A surface Al atom (bonded to 6 Al, and to N of the adsorbate; 0.6 Å above the adsorbate-free surface's top heavy atom; one of 2 alike) beside intact adsorbed Hf(NMe2)4 on clean Al(111) (coverage 0.91 per nm²) was studied in r2SCAN+rVV10, where its shortest Al-Al bond distance equals 2.83 Å, its length of the longest aluminum–aluminum bond equals 2.90 Å and its Al(surface)-N(adsorbate) bond distance equals 1.98 Å.